Simulation summary

We ran r²SCAN on ZnRhF6 in R-3 (+2.4% biaxial strain in the (0001) plane) (remark: without LO-TO splitting) and found that its highest Γ-point phonon frequency is 613 1/cm.

We ran rVV10 on TiMo3S4Te4 in P3m1 (-1% uniaxial strain along [11-20]) (remark: without LO-TO splitting) and found that its highest Γ-point phonon frequency is 403 1/cm.

We ran r²SCAN+D3(BJ) on HfSn2S6 in P-3m1 (on the lattice of HfSn2Se6) and found that its mean nearest-neighbour (NN) spacing is 2.603 Å and its mean distance d_avg of the 3 nearest atoms from the S site is 2.603 Å.

When CdZn5S3Se3 in P3m1 is calculated with mBJ, the theoretical bandgap energy is 2.65 eV.

When In2SrF4 in I4/mmm is calculated with LDA, the static relative permittivity is 21.7.

When HfV2C3 in P-3m1 is calculated with GGA-PBEsol, the DOS near EF (about ±0.2 eV) is 0.389 states/eV per atom, the modulus of rigidity (Hill average) is 209.3 GPa, the Hill-averaged Young's modulus is 507.1 GPa, the elastic constant C11 is 552.0 GPa, the elastic constant C12 is 159.0 GPa and the elastic constant C13 is 164.7 GPa.

We ran HISS on A15 Mo3Sn in Pm-3n (-3% biaxial strain in the (001) plane, other dimensions held) and found that its theoretical bandgap energy is 0.00 eV.

When AgIr7 in P4/mmm (-0.5% biaxial strain in the (110) plane) is calculated with GGA-PBEsol, the DOS near EF (about ±0.2 eV) is 0.850 states/eV per atom, the strain energy per atom is 1.212 meV per atom and the mean in-plane stress σ∥ (positive = tensile) is -2.767 GPa.

We ran LDA on Pt2CuB in P-3m1 and found that its DOS near EF (about ±0.2 eV) is 0.208 states/eV per atom and its average band velocity magnitude at EF is 6.488 10⁵ m/s.

When NaNS3 in R-3c is calculated with HSE06, the theoretical bandgap energy is 0.00 eV.

When wurtzite-derived Mg2PN3 (+0.5% uniaxial strain along [001]) is calculated with r²SCAN+D3(BJ), the theoretical direct gap Eg,dir is 5.091 eV.

We ran GGA-PBEsol on MgCdZn2O4 in P-42m and found that its elastic constant C13 is 115.7 GPa, its elastic constant C33 is 146.4 GPa, its elastic constant C44 is 50.41 GPa, its ν (Hill average) is 0.382, its longitudinal wave speed cL in a polycrystal is 5.623 km/s and its transverse acoustic velocity vT in polycrystalline form is 2.457 km/s.